We ran r²SCAN+U on CrAlF6 (space group P-31c, #163) and found that its mean Bader basin volume (Al) is 3.0 Å³, its mean Bader basin volume (Cr) is 7.4 Å³ and its mean Bader basin volume (F) is 12.3 Å³.

We ran r²SCAN+rVV10 on ZnRbIF2 (space group Cmcm, #63) and found that its mean Bader basin volume (Rb) is 27.1 Å³, its mean Bader basin volume (Zn) is 10.8 Å³, its mean Bader basin volume (I) is 53.9 Å³ and its mean Bader basin volume (F) is 16.6 Å³.

We ran r2SCAN meta-GGA on PdSnGe (space group F-43m) and found that its mean Bader basin volume (Pd) is 19.9 Å³, its mean Bader basin volume (Sn) is 21.5 Å³ and its mean Bader basin volume (Ge) is 20.0 Å³.

When AgPuH2Br8 (space group P-1) is calculated with r²SCAN+rVV10, the mean Bader basin volume (Ag) is 18.0 Å³, the mean Bader basin volume (Pu) is 18.8 Å³, the mean Bader basin volume (H) is 5.1 Å³ and the mean Bader basin volume (Br) is 36.0 Å³.

When SnNa2H2F8 (space group C2/m, #12) is calculated with r2SCAN meta-GGA, the mean Bader basin volume (Na) is 8.2 Å³, the mean Bader basin volume (Sn) is 9.3 Å³, the mean Bader basin volume (H) is 0.9 Å³ and the mean Bader basin volume (F) is 15.6 Å³.

When Rh5TiSc4 (space group P4/mmm, #123) is calculated with r2SCAN meta-GGA, the mean Bader basin volume (Sc) is 10.1 Å³, the mean Bader basin volume (Ti) is 9.7 Å³ and the mean Bader basin volume (Rh) is 22.4 Å³.

We ran r2SCAN meta-GGA on PbBa2O3 (space group P-1, #2) and found that its mean Bader basin volume (Ba) is 26.1 Å³, its mean Bader basin volume (Pb) is 30.1 Å³ and its mean Bader basin volume (O) is 17.4 Å³.

When Zn4Cu5Pd (space group C2/m, #12) is calculated with r2SCAN meta-GGA, the mean Bader basin volume (Pd) is 16.4 Å³, the mean Bader basin volume (Cu) is 12.3 Å³ and the mean Bader basin volume (Zn) is 12.0 Å³.

When V3ScCs2F12 (space group R-3m, #166) is calculated with r²SCAN+U, the mean Bader basin volume (Cs) is 39.7 Å³, the mean Bader basin volume (Sc) is 8.0 Å³, the mean Bader basin volume (V) is 9.2 Å³ and the mean Bader basin volume (F) is 15.3 Å³.

When Ni16Mg6As7 (space group Fm-3m, #225) is calculated with r2SCAN meta-GGA, the mean Bader basin volume (Mg) is 6.0 Å³, the mean Bader basin volume (Ni) is 13.7 Å³ and the mean Bader basin volume (As) is 16.8 Å³.

We ran r2SCAN meta-GGA on TlH2F8As (space group C2/m, #12) and found that its mean Bader basin volume (Tl) is 31.2 Å³, its mean Bader basin volume (As) is 5.0 Å³, its mean Bader basin volume (H) is 1.1 Å³ and its mean Bader basin volume (F) is 15.7 Å³.

When AgPd6Ba2B (space group R-3m, #166) is calculated with r2SCAN meta-GGA, the mean Bader basin volume (Ba) is 25.2 Å³, the mean Bader basin volume (Pd) is 20.5 Å³, the mean Bader basin volume (Ag) is 21.6 Å³ and the mean Bader basin volume (B) is 6.5 Å³.

When SnGa3Ag4Sr2 (space group P-4m2, #115) is calculated with r2SCAN meta-GGA, the mean Bader basin volume (Sr) is 19.9 Å³, the mean Bader basin volume (Ag) is 24.4 Å³, the mean Bader basin volume (Ga) is 20.9 Å³ and the mean Bader basin volume (Sn) is 26.8 Å³.

When Al4Ba7Sb9 (space group Pmmn, #59) is calculated with r²SCAN+rVV10, the mean Bader basin volume (Ba) is 30.3 Å³, the mean Bader basin volume (Al) is 10.9 Å³ and the mean Bader basin volume (Sb) is 50.1 Å³.

When Al2Au10Ca (space group Fmmm, #69) is calculated with r2SCAN meta-GGA, the mean Bader basin volume (Ca) is 13.8 Å³, the mean Bader basin volume (Au) is 21.9 Å³ and the mean Bader basin volume (Al) is 5.5 Å³.

We ran r2SCAN meta-GGA on AgLiO2 (space group P4_2/mmc, #131) and found that its mean Bader basin volume (Li) is 2.9 Å³, its mean Bader basin volume (Ag) is 15.2 Å³ and its mean Bader basin volume (O) is 14.0 Å³.